DFT results

With r2SCAN, we obtain for K2IrO2 (I4/mmm) a largest atomic moment of 1.22 μB and a magnetisation of 0.35 T.

With r2SCAN, we obtain for LiZnAs (P63mc) a formation energy of -0.59 eV/atom.

With r²SCAN+U, we obtain for Ni7O8 (P4332) (remark: the magnetic order is undecided) a magnetic moment of 0.00 μB/atom.

Calculations on UTa3 (Fm-3m) with r2SCAN yield a formation energy of 0.18 eV/atom.

Calculations on La3Ti2N6 (I4/mmm) with r2SCAN yield a shear modulus of 77.8 GPa and a Young's modulus of 201 GPa.

When Li2ZnGeSe4 (monoclinic, Pc) is measured, the band gap is 1.86 eV. Calculations on Li2ZnGeSe4 (I-4) with HSE06 yield a computed band gap of 2.86 eV.

Calculations on P2S2I4 (C2/m) with r²SCAN+D4 yield a magnetic moment of 0.00 μB/atom.

With r²SCAN+rVV10, we obtain for NbSiBr6Cl2 (C2/m) a density of 3.30 g/cm³, an energy above competing phases of 42 meV/atom and a cohesive energy of 3.39 eV/atom.